DFT results

crystal, space group, system, method, average distance between Ca and its 16 nearest neighbours [Å]
SrCaAu2Zn2, Pmc21, 1/1 superlattice, r2SCAN, 3.397